First-principles data

PBEsol on r2SCAN geometries run on NiSi (nickel monosilicide) (Pnma), Vac_{Si}^0, chemical-potential range limited by precipitation of the pure elements or by vacancies forming spontaneously, without other compounds as competing phases (remark: not checked against measurements) finished: defect formation energy (Ni-rich) = 0.90 eV, defect formation energy (Si-rich) = 2.08 eV
B3LYP-D4/C-PCM run on the first transition state in the aqueous cleavage of the Si-Si bond of SiH2(OH)-SiH2SiH3 (a cluster model of silicon) by F⁻, 3 further explicit waters, etchant at 1 mol/L, associative path; at this point: Si-F forms finished: Si–Si distance to the leaving group = 2.344 Å, imag. freq. (abs. value) = 66 cm^-1, incipient Si–F bond length = 2.381 Å, angle between the forming bond and the leaving-group bond = 80 degrees
scalar-relativistic LDA run on pair of neutral H and N atoms in vacuum, collision: head-on, energy: CM frame, electronic state: lowest found (remark: not checked against measurements) finished: turning-point distance for a collision energy of 1 eV = 0.700 Å, turning-point distance for a collision energy of 3 eV = 0.660 Å, turning-point distance for a collision energy of 10 eV = 0.571 Å, turning-point distance for a collision energy of 30 eV = 0.4482 Å, turning-point distance for a collision energy of 100 eV = 0.2925 Å, turning-point distance for a collision energy of 300 eV = 0.1624 Å
HSE06 on r2SCAN geometries run on GaSb (F-43m), Zr on Ga's site at the coherent twin boundary on (111), a rotation twin, charge +1 (remark: not checked against measurements) finished: dopant segregation energy at the site closest to the fault plane, taken from the side of the polar fault with the lower dopant energy, negative values meaning segregation is favored = -0.088 eV